First-principles data

compound & space group & system & method & remark & conduction-band effective mass [m_e] & experiment \\
\hline
MnCl2 & C2/m & - & LDA & doubtful & 1.84 & - \\
Sc2BiAlO6 & R3 & - & PBE & - & 0.90 & - \\
SiO2 & P6422 & +4.5% [1-100] uniaxial strain, lateral dimensions fixed & GLLB-SC & - & 0.56 & SiO2 (amorphous): electron mass = 0.5 m_e (film, tunnelling effective mass, thermally grown thin oxide, Fowler-Nordheim tunnelling) \\
ilmenite-type MgSiO3 & - & - & r2SCAN & - & 0.41 & - \\